Calculated properties

trigonal NaKCsAs (space group #164), lattice parameters set to CsKNaP values by HSE06 => lowest optical phonon at the zone centre (negative if imaginary) 30.58 cm⁻¹
orthorhombic Al3Ga2P3As2 (space group #44) by r²SCAN => formation energy -0.61 eV/atom
hexagonal MgTi3Zr3Se2 (space group #189) by SevenNet-0 (machine-learned potential) => formation energy -0.50 eV/atom
PtS (space group P42/mmc), -4.5% biaxial strain in the (100) plane, other dimensions held by PBEsol => computed smallest direct gap 0.527 eV [experiment: unstrained PtS (P42/mmc): optical gap 0.8 eV (298 K)]
rhombohedral Zn3CaS2Se2 (space group #160) by MS0 => formation energy -0.95 eV/atom
Na2AcYS4 (space group P2/m) by r²SCAN => volume 25.1 Å³/atom
cubic Ca3SbBr3 (space group #221) by r2SCAN+D3(BJ) => computed band gap 1.96 eV
trigonal La3As2Sb (space group #164) by SCAN => density of states within about 0.2 eV of the Fermi level 0.080 states/eV per atom